Calculated properties

When Cu5Pt2Mn (space group Pbam) is calculated with DFT (r2SCAN), the largest atomic moment is 3.98 μB, the magnetisation is 0.00 T, the size of the spin polarisation at Fermi level is 0.00 % and the lead of parallel spins over the best other order is -24 meV per magnetic atom.

When the (110) VTa4Ge3 surface (space group I4/mcm) (slab: large) is calculated with DFT (r2SCAN), the adsorption energy of N by r2SCAN is -2.56 eV.

We ran DFT (r2SCAN) on the (111) AlZn3Zr2 surface (space group Pmm2) (remark: on the ZnAl side of (111), N next to Zr, H to Zn and Zr) and found that its barrier to splitting adsorbed NH3 in r2SCAN is 0.93 eV and its transition-state energy for splitting NH3 in r2SCAN is -0.345 eV.

When Ni3W (space group Pmmn) is calculated with DFT (PBEsol), the bulk modulus is 276 GPa.

When ZnSrO2 (space group Pnma) is calculated with r2SCAN, averaged at 300 K, over all directions, the mean hole mass is 2.22 mₑ.

When the (001) Ba2Si surface (space group Pnma) is calculated with DFT (r2SCAN), the adsorption energy of whole NH3 in r2SCAN is -0.55 eV.

We ran HSE06 fit to orders on o-MnHoO3 (transition: Curie) and found that its Curie-Weiss temperature by the fit to orders in HSE06 is 23 K. Measurements on MnHoO3 (Pnma) find a Curie-Weiss temperature of -23 K (orthorhombic, magnetic susceptibility).

We ran DFT (r2SCAN) on NiHf4N2 (space group Cmcm) and found that its bulk modulus is 208 GPa.

We ran DFT (r2SCAN) on the (20-21) CuLa3SiS7 surface (space group P6_3) and found that its surface energy is 0.74 J/m2.

When the (01-15) Y4Se3S surface (space group R-3m) is calculated with DFT (r2SCAN), the work function is 2.92 eV.

We ran DFT (r2SCAN) on the (201) surface of Sc2MgSi2 (space group P4/mbm) and found that its adsorption energy of whole CH4 in r2SCAN is -0.19 eV.

We ran r2SCAN+rVV10 on the (001) CaAs2F12 surface (space group P-4m2) and found that its semilocal electron affinity is 4.38 eV and its semilocal ionisation energy is 10.95 eV.

When Sr4Ti3O10 (space group I4/mmm) is calculated with r2SCAN+rVV10, the density is 5.11 g/cm³, the energy above competing phases is 0 meV/atom and the cohesive energy is 6.49 eV/atom.

When SnZn8Hg7S16 (space group P1) is calculated with r2SCANh, the energy of formation is -0.58 eV/atom.

We ran r2SCAN+rVV10 on HgCu2GeTe2S2 (space group C2) and found that its bulk modulus is 65 GPa.

When Na2SO3 (space group P-3) is calculated with derived from HSE06, and from the study of self-trapping (r2SCAN, with the carrier's self-interaction removed), with any spin-orbit correction, the calculated band gap, with any spin-orbit shift, less the depth of the self-trapped electron's level is 2.30 eV.

When La5Ir19P12 (space group P-62m) is calculated with DFT (PBEsol), the density is 14.03 g/cm³, the energy above competing phases is 8 meV/atom and the states at Fermi level is 0.40 per eV per atom.

We ran RPBE on the (061) surface of Ru5Rh7 (space group Cmmm) and found that its work function is 4.88 eV.

When SnNbTi2 (space group Fm-3m) is calculated with DFT (PBEsol), the bulk modulus is 146 GPa.

When the (107) surface of Cu3Au4 (space group I4/mmm) is calculated with DFT (r2SCAN), the surface energy is 1.13 J/m2.

We ran PBEsol, at the ground state's structure on Y2O3 (space group R-3) and found that its estimated depth of Ce³⁺'s 5d level below the conduction band is 0.14 eV.

We ran DFT (r2SCAN) on TlBa3N (space group C2/m) and found that its shear modulus is 6 GPa and its Young's modulus is 17 GPa.

When Zn2GeO4 (space group Pnma) is calculated with hybrid DFT (HSE06), the least vertical distance from the electrons' band to the next, near its edge, in HSE06, up to 5 eV is 1.86 eV.

When Mn7Os3 (space group P21) is calculated with DFT (r2SCAN), the density is 10.94 g/cm³, the energy above competing phases is 7 meV/atom, the cohesive energy is 4.80 eV/atom and the states at Fermi level is 0.52 per eV per atom.

We ran DFT (PBEsol) on the (131) AlCu4Ce surface (space group Cmmm) and found that its work function is 3.74 eV.

When ScLi3I6 (space group C2) is calculated with r2SCAN+rVV10, the bulk modulus is 17 GPa.

We ran DFT (r2SCAN) on PtAsP (space group P2_13) and found that its shear modulus is 115 GPa and its Young's modulus is 282 GPa.

When AlGa15Ir24La8 (space group Cmm2) is calculated with DFT (r2SCAN), the bulk modulus is 183 GPa.

When gamma-Y2Si2O7 is calculated with DFT (r2SCAN), the density is 4.05 g/cm³, the energy above competing phases is -22 meV/atom and the cohesive energy is 6.91 eV/atom. Experiment gives it a density of 4.04 g/cm³ (γ, theoretical (X-ray) density).

When Nb2CdBa3O9 (space group P-3m1) is calculated with DFT (r2SCAN), the energy of formation is -2.98 eV/atom.

We ran r2SCAN+rVV10 on Hg2SnSiAs4 (space group I-4) and found that its bulk modulus is 64 GPa.

We ran DFT (r2SCAN) on the (113) Mg4BaSi3 surface (space group P4/mmm) and found that its work function is 3.51 eV.